Within HSE06 + Boltzmann transport with a constant mean free path, hexagonal ReZrSi [No. 189] (r2SCAN structure) (remark: the same calculation in r2SCAN missed its lab check; so anisotropic that a polycrystal's value can lie far from the mean) is found to have an effective carrier density derived from the magnitude of the averaged Hall coefficient at 295 K of 0.339 ×10²² cm⁻³ and a Hall mobility at 295 K divided by the mean free path in nm of 4.94 cm² V⁻¹ s⁻¹.